{"formula": "amorphous oxide of Ga and Zn in the atomic ratio 1:5", "case": "O atom (bonded to 1 Ga and 2 Zn; 3.40 Å from the defect) at interstitial H (charge -1; as a hydroxyl; nearest metals Zn at 2.4 Å, Zn at 2.4 Å, Zn at 2.6 Å, Zn at 2.6 Å and Zn at 2.7 Å)", "xc": "LAK on r²SCAN geometries", "remark": "such values missed their lab check; a learned potential made the glass; metals trap two of the electrons, and in HSE06 such forms are almost never as stable as charge +1; includes a lasting rearrangement of the glass", "quadrupole coupling C_Q of ¹⁷O [MHz]": -4.40}